DFT results

RPBE//r2SCAN+rVV10 predicts that the removal of one surface atom as GaBr3(g) on initially bare GaAs(110), after adsorbing 2.2 HBr per nm² (1.35 nm² cell) (remark: not checked against measurements; an upper bound) has an energy of removal at the most favourable site found, using surface ligands where any are needed of 1.64 eV.

rev-vdW-DF2 predicts that an ordered monolayer of the carboxylic acid C19H38O2 (R-COOH → RCOO* + H*, R = octadecyl, H* on a surface anion) on bare (10-10) surface of GaN (surface density 3.04 molecules per nm², 1 in each cell) (remark: not checked against measurements) has a grafting energy per molecule from the vapour onto the ungrafted surface (favourable when negative) of -4.80 eV and an area-normalised energy of reaction between the uncoated substrate and the vapour (negative when exothermic) of -14.6 eV/nm².

r2SCAN+rVV10 predicts that the reaction Si-O + NH3 → Si-NH2 + H-O of one molecule with one Si-O bond in low-density amorphous SiO2 (at one 1.63 Å bond picked for a low transition state and for a low product, with the attacked Si bonded to 4 O, and the leaving O to 2 Si at an angle of 160° to the bond, in the product) (remark: the glass is a bond-switching model) has a Si···O separation of the attacked centre and the leaving atom of 3.26 angstrom, a distance between the attacked Si and the N of the molecule of 1.70 angstrom, a distance between the attacking molecule's nitrogen and the transferring hydrogen of 1.75 angstrom and an internuclear distance r from the migrating H to the leaving-group O of 0.99 angstrom.

PBE0-D3(BJ)/SMD//B3LYP-D4 predicts that attack by H2O2, with retention of its O–O bond, that ruptures the Ge–O bond of a Ge(OH)-OGeOH cluster representing GeO in aqueous medium (3 extra explicit H2O, [etchant] = 1 M, associative pathway) (remark: this method missed its lab check) has a relative Gibbs energy of the pre-reactive complex (25 °C, separated reactants as zero) of 24.7 kJ/mol, a ΔG(INT1, adduct) at 25 °C relative to separated reactants of -8.1 kJ/mol, a ΔG(TS2, 3 H transfers) vs. separated reactants at 25 °C of 17.8 kJ/mol, a ΔG(separated reactants → adduct Int2) at 25 °C of 5.6 kJ/mol and a G(product complex) − G(separated reactants) at 25 °C of -1.7 kJ/mol.

RPBE//r2SCAN+rVV10 predicts that the ligand transfer F* + AlCl(CH3)2 → Cl* + AlF(CH3)2, which hands Cl to a top Al atom (originally bonded to 2 O and 2 F; already with 1 Cl in place of as many F) on α-Al2O3(0001) slab with a fluorinated surface holding 10.2 F per nm² (1.37 nm^2 surface supercell) (remark: not checked against measurements; the starting surface has a lower form) has an adsorption energy of the reactant in the initial state, negative when bound of -0.72 eV and an energy of reaction between the separated reactants and the separated products of 1.23 eV.

r2SCAN on HSE06 geometries predicts that Hg on In's site in bixbyite In2O3 [Ia-3] (charge 0, spin 1/2, on the In site with 6 O at a mean 2.19 Å, about C2 symmetry, nucleus: O with 1 Hg at 2.13 Å and 3 In at 2.19 to 2.23 Å, with the most spin, mean of 2 alike) has a nuclear quadrupole coupling constant of ¹⁷O of -5.08 MHz and a spin-up minus spin-down electron count in the atom's Voronoi cell of 0.197 electrons.

LDA predicts that Pca2₁ ZrO2 with Y on 6.25% and Mo on 3.12% of the cation sites (0 GPa, Zr29Y2MoO64 quasirandom supercell, single configuration) has a mean static dielectric constant at fixed strain of 25.6, a static dielectric constant along the long a axis at fixed strain of 21.9, a constant-strain static dielectric constant, b-axis component of 28.1 and a static dielectric constant along the polar c axis at fixed strain of 26.9.

LAK with a full core hole on r2SCAN geometries gives an O atom (neighbours Ga at 1.83 Å (which has 4 O), Ga at 1.87 Å (4 O), Ga at 1.91 Å (5 O); 3.2 Å from the defect) at an O vacancy (charge +2; the missing O was bonded to 3 Ga; nearest metals Ga at 1.8 Å, Ga at 2.1 Å, Ga at 2.4 Å, Ga at 2.8 Å and Ga at 3.3 Å) in non-crystalline Ga2O3 (spectral broadening 1 eV, measured ZnO peak used as the energy calibration standard) (remark: not checked against measurements; a learned potential made the glass; the structure isn't a minimum in HSE06; includes a lasting rearrangement of the glass) a maximum cross section σ_max of the sole O K-edge absorption peak of 1.19 Mb.